[DFT-r2SCAN] YRu2Ge2 (I4/mmm), Sb substituting for Ge, 1 in 10: energy of substitution = 0.6 eV
[DFT-PBEsol] PtAg3 (Pm-3m, cubic), point defect Cu_Ag, 1 in 24: energy of substitution = 0.1 eV